According to hybrid DFT (HSE06), the (111) surface plane of Ni<sub>3</sub>O<sub>4</sub> in Cmmm, No. 65 (Ni-terminated, with O beneath, from the bulk band edges) has a CBM depth below vacuum of 3.96 eV. According to hybrid DFT (HSE06), the (001) surface of ScAsSe in Pnma (ending in Sc over Se, from the bulk band edges) has a CBM depth below vacuum of 4.81 eV.